Computed values

PBEsol on r2SCAN+rVV10 geometries gives a free-standing rock-salt (Fm-3m) MgO(100) slab with 7 cation layers (3×3 cell, bare, 1 Zn_Mg per 79 Å² cell, dopants in the second cation layer) (remark: the same calculation in r2SCAN+rVV10 missed its lab check) an E_seg relative to the middle of the film (negative means favorable) of -0.042 eV per Zn.